HSE06 run on ordered Ta0.8Nb0.2N (space group #187) finished: calculated band gap = 0.0 eV
rVV10 run on InSb3SeTe5 (space group #6) finished: volume = 33 Å³ per atom
BLYP+D3 run on ordered K2S0.5Se0.5 (space group #166) finished: calculated band gap = 2.4 eV
LDA run on GaAl3B2Sb6 (space group #156) (remark: doubtful: it includes the strain energy of another functional's geometry) finished: energy of formation = 0.2 eV per atom
HSE06 run on GaAlB2N4 (space group #6), ε_biax = -3% in the (010) plane finished: calculated smallest direct gap = 5.677 eV, energy relative to the unstrained cell = 34.03 meV/atom, mean in-plane stress, positive in tension = -22.73 GPa
PET-OMAD-S (machine-learned potential) run on fluorite-type AuIn2, ε_[111] = +1.6%, uniaxial finished: lowest optical phonon at the zone centre (negative if imaginary) = 113.6 cm⁻¹
r2SCAN+SOC run on LaPtGe3 (space group I4mm), +1.5% uniaxial strain along [001] finished: calculated band gap = 0.0 eV
RS-DDH run on α-Ga2O3, ε_[1-100] = +4.5%, uniaxial finished: calculated smallest direct gap = 5.170 eV [measured: unstrained Ga2O3 (corundum, R-3c): smallest direct gap 5.32 eV]
PET-OMat-S (machine-learned potential) run on Nb2W3Al (space group #166) finished: bulk modulus = 212 GPa
LDA run on RbAlSbH (space group P3m1) finished: volume = 25 Å³ per atom
PBEsol run on La2AgCd3 (space group P-6m2) finished: lowest optical phonon at the zone centre (negative if imaginary) = 54.74 cm⁻¹, resistivity from phonons at 300 K (in the basal plane) = 69.52 μΩ cm, resistivity from phonons at 300 K (along c) = 41.76 μΩ cm, electron-phonon coupling constant λ = 0.570, electrons' mean free path at 300 K = 3.505 nm
r²SCAN run on ScSi2NbO8 (space group #119) finished: elastic Debye temperature = 783.2 K
PBEsol run on Rb2AuCuS2 (space group C2/m) finished: static permittivity = 9
HSE06 run on La2ScGe2 (space group #71) finished: lowest optical phonon at the zone centre (negative if imaginary) = 86.97 cm⁻¹
GFN1-xTB (tight binding) run on Nb2PtS4Se2 (space group #156) finished: lowest optical phonon at the zone centre (negative if imaginary) = -103.9 cm⁻¹
PET-MAD-S 1.6+D3(BJ) (machine-learned potential) run on CaAlSbO (space group #186) finished: volume = 21 Å³ per atom